DFT results

Calculations on the Cs₂NiH₄(100) surface in I4/mmm (12.2 Å thick film) with DFT (LDA) yield a CBM depth below vacuum of 1.7 eV.
With DFT-PBEsol, we obtain for the (100) surface of YPd2Ge2 in I4/mmm (6.3 Å film) a surface energy γ of 1.5 J m⁻².
Calculations on the Ca₄Au₂Ge(101̄1) surface in R3̄m (12.9 Å thick film) with v2-sregTM yield a computed electronic band gap of 0.0 eV.
Calculations on the neutral point defect Hᵢ in NaFeS₂O₈ in C2/m (cell size N_atoms = 36) with DD-PBE0 (remark: not the ground state) yield a computed max. energy gap near EF of 2.485 eV, a computed gap between the highest occupied and lowest unoccupied levels of 0.856 eV, a total spin magnetic moment of the cell of 14 μ_B and a maximum spin magnetic moment on a single atom of 4.212 μ_B.
With MACE-MPA-0 (machine-learned potential), we obtain for the (010) surface of La6PSb5 in C2/m (13.5 Å film) a surface energy γ of 0.9 J m⁻².
Calculations on Mo₃Ag in Cmmm with DFT-PBEsol yield a ΔHf of 0.2 eV atom⁻¹.
Calculations on the Co₂Pt₂NiAl(010) surface in C2/m (5.5 Å thick film) with vdW-DF-cx yield a density of states within about 0.2 eV of the Fermi energy of 1.306 states/eV per atom, a spin polarization ratio near the Fermi energy of -69.56 % and a maximum spin magnetic moment on a single atom of 1.756 μ_B.
With DFT-r2SCAN, we obtain for a neutral Cs vacancy in Cs2PbCl2At2 in I4/mmm (35-atom cell) an average outward displacement of the defect's nearest neighbors of 0.147 angstrom and a maximum displacement of a host atom from its unrelaxed position of 0.178 angstrom.